YSbS3 (P21/m) by r2SCAN+rVV10 → convex hull distance ΔE_hull 32 meV atom⁻¹, E_coh per atom 4.61 eV atom⁻¹, crystallographic density Dx 4.44 g cm⁻³, spin-orbit-corrected formation energy per atom -1.336 eV atom⁻¹
LiLaBe2H8 (P-3) by r2SCAN meta-GGA → effective mass of electrons in the (001) plane 1.3 m0, electron effective mass along c 3.3 m0
TiVCrFe (P4mm) by r2SCAN meta-GGA → Ti 3d partial density of states at the Fermi level per eV per Ti atom 0.65, V 3d partial density of states at the Fermi level per eV per V atom 0.46, Cr 3d partial density of states at the Fermi level per eV per Cr atom 0.62, Fe 3d partial density of states at the Fermi level per eV per Fe atom 0.50
WAl4 (Cm) by r2SCAN meta-GGA → W 5d electron count per atom (filled states) 5.5, barycentre of the filled part of the W 5d band referenced to the Fermi energy -2.09 eV, Al 3p electron count per atom (filled states) 2.1, barycentre of the filled part of the Al 3p band referenced to the Fermi energy -3.85 eV